HF adsorbed on Cu(111); detailed balance with unit sticking on r2SCAN+rVV10//rev-vdW-DF2 (remark: the same calculation in rev-vdW-DF2 missed its lab check on binding energies); log10(k_des/s⁻¹) at 200 °C: 11.4; log10(k_des/s⁻¹) at 300 °C: 11.6; log10(k_des/s⁻¹) at 400 °C: 11.8
SiCl3N(CH3)2 on the Si-terminated (111) surface of NiSi2; detailed balance with unit sticking on r2SCAN+rVV10//rev-vdW-DF2 (remark: the same calculation in rev-vdW-DF2 missed its lab check on binding energies); log10(k_des/s⁻¹) at 200 °C: 11.4; log10(k_des/s⁻¹) at 300 °C: 12.4; log10(k_des/s⁻¹) at 400 °C: 13.1
Al(acac)(CH3)2 adsorbed on Mo(111), acac: acetylacetonate; detailed balance with unit sticking on rev-vdW-DF2 (remark: this method missed its lab check on binding energies); log10(k_des/s⁻¹) at 200 °C: -12.3; log10(k_des/s⁻¹) at 300 °C: -6.7; log10(k_des/s⁻¹) at 400 °C: -2.7
Al(CH3)Cl2 on the Al-terminated (110) surface of Al3Ta; detailed balance with unit sticking on RPBE//rev-vdW-DF2 (remark: the same calculation in rev-vdW-DF2 missed its lab check on binding energies); log10(k_des/s⁻¹) at 200 °C: 5.5; log10(k_des/s⁻¹) at 300 °C: 7.5; log10(k_des/s⁻¹) at 400 °C: 8.9
Al(C2H5)2I adsorbed on Al-terminated θ-CuAl2(001); detailed balance with unit sticking on r2SCAN+rVV10//rev-vdW-DF2 (remark: the same calculation in rev-vdW-DF2 missed its lab check on binding energies); log10(k_des/s⁻¹) at 200 °C: 0.7; log10(k_des/s⁻¹) at 300 °C: 3.6; log10(k_des/s⁻¹) at 400 °C: 5.6
cyclo[CH(SiH3)CHCHCHCH] adsorbed on Sc/Si-terminated ScSi(010) (axes c < a < b); detailed balance with unit sticking on RPBE//rev-vdW-DF2 (remark: the same calculation in rev-vdW-DF2 missed its lab check on binding energies; the program warned about an electronic state); log10(k_des/s⁻¹) at 200 °C: 8.7; log10(k_des/s⁻¹) at 300 °C: 10.3; log10(k_des/s⁻¹) at 400 °C: 11.5
CH3CH(CH3)NH2 adsorbed on the (010) surface of NiSi with mixed Ni/Si termination (lattice parameters b < a < c); detailed balance with unit sticking on RPBE//rev-vdW-DF2 (remark: the same calculation in rev-vdW-DF2 missed its lab check on binding energies); log10(k_des/s⁻¹) at 200 °C: 10.9; log10(k_des/s⁻¹) at 300 °C: 12.0; log10(k_des/s⁻¹) at 400 °C: 12.7
TiI3 adsorbed on the Si-terminated C54 TiSi2(111) surface; detailed balance with unit sticking on optB88-vdW//rev-vdW-DF2 (remark: the same calculation in rev-vdW-DF2 missed its lab check on binding energies); log10(k_des/s⁻¹) at 200 °C: -11.0; log10(k_des/s⁻¹) at 300 °C: -6.0; log10(k_des/s⁻¹) at 400 °C: -2.6
adsorbed HN(CH3)2 on ε-TaN(10-11) (N termination); detailed balance with unit sticking on RPBE//rev-vdW-DF2 (remark: the same calculation in rev-vdW-DF2 missed its lab check on binding energies); log10(k_des/s⁻¹) at 200 °C: 6.0; log10(k_des/s⁻¹) at 300 °C: 7.8; log10(k_des/s⁻¹) at 400 °C: 9.1
CH3CH2CH2CH3–MoSi2(110) adsorption system (tetragonal substrate, molybdenum/silicon surface termination); detailed balance with unit sticking on r2SCAN+rVV10//rev-vdW-DF2 (remark: the same calculation in rev-vdW-DF2 missed its lab check on binding energies); log10(k_des/s⁻¹) at 200 °C: 9.9; log10(k_des/s⁻¹) at 300 °C: 11.0; log10(k_des/s⁻¹) at 400 °C: 11.7
EtCpH/Rh(211), EtCpH: 1-ethylcyclopentadiene; detailed balance with unit sticking on optB88-vdW//rev-vdW-DF2 (remark: the same calculation in rev-vdW-DF2 missed its lab check on binding energies); log10(k_des/s⁻¹) at 200 °C: -12.2; log10(k_des/s⁻¹) at 300 °C: -6.8; log10(k_des/s⁻¹) at 400 °C: -3.1
I2 adsorbed on RhSi(011) (MnP type, b < a < c setting) with Si termination; detailed balance with unit sticking on rev-vdW-DF2 (remark: this method missed its lab check on binding energies; some starts fell apart, so it may be short-lived); log10(k_des/s⁻¹) at 200 °C: 3.7; log10(k_des/s⁻¹) at 300 °C: 5.7; log10(k_des/s⁻¹) at 400 °C: 7.0